Simulation summary

Formula  Symmetry  Case  Method  Remark  Result
orthorhombic CsVSe₃  C222₁  (110) surface plane, 12.9 Å film  r²SCAN  -  nearest-neighbor distance averaged over all atoms 2.599 Å; film thickness (nucleus to nucleus) 10.66 Å; minimum distance between any two atoms 2.292 Å
orthorhombic Zr₃CoGe₂  Pnma  (001) surface plane, 15.6 Å film  r²SCAN  -  nearest-neighbor distance averaged over all atoms 2.537 Å; film thickness (nucleus to nucleus) 14.42 Å; minimum distance between any two atoms 2.332 Å
SnTiNb2S8  C2  sheet, 2 layers  r²SCAN+D3(BJ)  doubtful: the cells may differ in a second way, such as a distortion that only some of them made, so their differences needn't come from the stated change  nearest-neighbor distance averaged over all atoms 2.430 Å
monoclinic MnGeCl₄  C2/m  2D form, 1 layer  r²SCAN+rVV10  -  nearest-neighbor distance averaged over all atoms 2.560 Å; out-of-plane distance between the outermost atoms 2.893 Å; lattice parameter a 3.746 Å; unit-cell parameter b 6.599 Å
Ga2S2Te  Cc  (010) surface, 10.4 Å film  HSE  -  nearest-neighbor distance averaged over all atoms 2.299 Å; film thickness (nucleus to nucleus) 9.536 Å; minimum distance between any two atoms 2.068 Å
cubic YB₆  Pm-3m  (110) surface plane, 14.4 Å film  r²SCAN  -  nearest-neighbor distance averaged over all atoms 1.829 Å; film thickness (nucleus to nucleus) 13.31 Å; minimum distance between any two atoms 1.627 Å
monoclinic At₂Br  C2  2D form, 1 layer  r²SCAN+D3(BJ)  -  nearest-neighbor distance averaged over all atoms 2.864 Å; out-of-plane distance between the outermost atoms 4.421 Å; lattice parameter a 4.624 Å; unit-cell parameter b 12.42 Å
cubic CoFe  Pm-3m  (110) surface plane, 9.9 Å film  GGA-PBEsol  -  nearest-neighbor distance averaged over all atoms 2.385 Å; film thickness (nucleus to nucleus) 7.981 Å; minimum distance between any two atoms 2.326 Å
tetragonal Y₃CBi  P4/mbm  (100) surface plane, 3.4 Å film  r²SCAN  -  nearest-neighbor distance averaged over all atoms 2.473 Å; film thickness (nucleus to nucleus) 2.429 Å; minimum distance between any two atoms 2.241 Å
LaAuGe  -  (11-20) film, about 9 Å thick (on the ordered crystal's own axes), with Cu for the outermost Au  GGA-PBEsol  -  nearest-neighbor distance averaged over all atoms 2.631 Å; out-of-plane distance between the outermost atoms 6.755 Å; nearest-neighbor distance between a substituted site and the rest of the film 2.354 Å
tetragonal Ca₃Pd₂Ag  P4/mmm  (110) surface plane, 10.0 Å film  r²SCAN  -  nearest-neighbor distance averaged over all atoms 2.923 Å; film thickness (nucleus to nucleus) 7.775 Å; minimum distance between any two atoms 2.832 Å
GaSiO3  P-31m  (10-11) surface, 10.1 Å film  HSE  -  nearest-neighbor distance averaged over all atoms 1.758 Å; film thickness (nucleus to nucleus) 9.052 Å; minimum distance between any two atoms 1.673 Å
tetragonal LaCuZnGa₂  I-4m2  (100) surface plane, 8.5 Å film  r²SCAN  -  nearest-neighbor distance averaged over all atoms 2.580 Å; film thickness (nucleus to nucleus) 6.824 Å; minimum distance between any two atoms 2.404 Å
monoclinic Ba₃In₄Ge₂  C2/m  (010) surface plane, 9.5 Å film  GGA-PBEsol  -  nearest-neighbor distance averaged over all atoms 2.948 Å; film thickness (nucleus to nucleus) 7.518 Å; minimum distance between any two atoms 2.672 Å
CsLi2Sb  Pmmn  (100) surface, 4.8 Å film  HSE  -  nearest-neighbor distance averaged over all atoms 2.904 Å; film thickness (nucleus to nucleus) 3.163 Å; minimum distance between any two atoms 2.596 Å
hexagonal LaCuGa  P-62m  (10-10) surface plane, 18.2 Å film  r²SCAN  -  nearest-neighbor distance averaged over all atoms 2.784 Å; film thickness (nucleus to nucleus) 17.40 Å; minimum distance between any two atoms 2.624 Å
monoclinic Pd₇Al₃  C2/m  (110) surface plane, 15.4 Å film  r²SCAN  -  nearest-neighbor distance averaged over all atoms 2.510 Å; film thickness (nucleus to nucleus) 14.43 Å; minimum distance between any two atoms 2.442 Å
orthorhombic Pd₂P  Cmc2₁  (010) surface plane, 8.3 Å film  GGA-PBEsol  -  nearest-neighbor distance averaged over all atoms 2.354 Å; film thickness (nucleus to nucleus) 6.084 Å; minimum distance between any two atoms 2.313 Å
rhombohedral PdNi₂Si₄  R-3m  (11-20) surface plane, 9.1 Å film  r²SCAN  -  nearest-neighbor distance averaged over all atoms 2.298 Å; film thickness (nucleus to nucleus) 7.492 Å; minimum distance between any two atoms 2.220 Å
monoclinic Pb₄SnSSe₄  C2/m  (010) surface plane, 8.5 Å film  r²SCAN  -  nearest-neighbor distance averaged over all atoms 2.792 Å; film thickness (nucleus to nucleus) 6.601 Å; minimum distance between any two atoms 2.739 Å
monoclinic Ba₂Cu₂BiS₅  C2/m  (010) surface plane, 8.1 Å film  r²SCAN  -  nearest-neighbor distance averaged over all atoms 2.472 Å; film thickness (nucleus to nucleus) 7.393 Å; minimum distance between any two atoms 2.178 Å
rhombohedral HgSbAs  R3m  (11-20) surface plane, 5.8 Å film  GGA-PBEsol  -  nearest-neighbor distance averaged over all atoms 2.760 Å; film thickness (nucleus to nucleus) 4.433 Å; minimum distance between any two atoms 2.653 Å
hexagonal TiRhP  P-62m  (10-10) surface plane, 10.8 Å film  GGA-PBEsol  -  nearest-neighbor distance averaged over all atoms 2.397 Å; film thickness (nucleus to nucleus) 9.463 Å; minimum distance between any two atoms 2.315 Å
tetragonal Sc₅RhAu₄  P4/mmm  (110) surface plane, 7.0 Å film  r²SCAN  -  nearest-neighbor distance averaged over all atoms 2.794 Å; film thickness (nucleus to nucleus) 4.864 Å; minimum distance between any two atoms 2.590 Å